CaNiSi2O6 clinopyroxene was studied in r²SCAN+U, where its effective hole mass along a direction tilted 4° from the c axis equals 4.6 m₀, its mh* along b equals 5.3 m₀ and its hole effective mass mh* at 4° from the (100) normal equals 12 m₀.

Within r²SCAN+rVV10, CaMg5Bi4 (P-3m1) is found to have a hole eff. mass (ab plane) of 0.89 m₀ and a c-axis hole mass mh,c of 0.097 m₀.

C12H6O4S2 (P21/c) was studied in r²SCAN+rVV10, where its mh* along b equals 10 m₀, its valence-band hole effective mass at an angle of 4° to a equals 17 m₀ and its m* of holes at 4° from the normal to (001) equals 34 m₀.

C6H5N5 (Cc) was studied in r²SCAN+rVV10, where its effective hole mass along a direction tilted 5° from the c axis equals 2.8 m₀, its mh* along b equals 17 m₀ and its hole effective mass mh* at 5° from the (100) normal equals 33 m₀.

Within r²SCAN+rVV10, Cs2SbCl4F2 (P-1) is found to have an effective mass of holes at an angle of 7° to [01−1] of 2.4 m₀, an effective mass of holes at an angle of 8° to [011] of 14 m₀ and a hole effective mass mh* at 4° from the (100) normal of 42 m₀.

Within r²SCAN+rVV10, K4Au6S5 (P-62c) is found to have a hole eff. mass (ab plane) of 3.8 m₀ and a c-axis hole mass mh,c of 3.6 m₀.

CaSb10O10S6 (C2/c) was studied in r²SCAN, where its mh* along b equals 1.5 m₀, its effective hole mass along a direction tilted 7° from the c axis equals 3.2 m₀ and its hole effective mass mh* at 7° from the (100) normal equals 15 m₀.

Sr3GaP3 (Pnma) was studied in r²SCAN+rVV10, where its mh* along b equals 0.25 m₀, its c-axis hole mass mh,c equals 1.5 m₀ and its effective hole mass parallel to a equals 2.3 m₀.

Within r²SCAN+U+rVV10, NiPd(NH3)4(C2O4)2·4H2O (I222) is found to have an effective hole mass parallel to a of 4.6 m₀ and a mh* along b of 38 m₀.

RbAs4O6At (P6/mmm) was studied in r²SCAN+rVV10, where its hole eff. mass (ab plane) equals 0.61 m₀ and its c-axis hole mass mh,c equals 5.9 m₀.

bismuth scandate (Pcca) was studied in r²SCAN, where its mh* along b equals 0.91 m₀, its effective hole mass parallel to a equals 1.3 m₀ and its c-axis hole mass mh,c equals 3.8 m₀.

lutetium thiophosphate (P-1) was studied in r²SCAN+rVV10, where its effective hole mass at 13 degrees from the direction perpendicular to the a–c plane equals 1.3 m₀, its m* of holes at 9° from the normal to (001) equals 1.6 m₀ and its valence-band hole effective mass at an angle of 11° to a equals 2.5 m₀.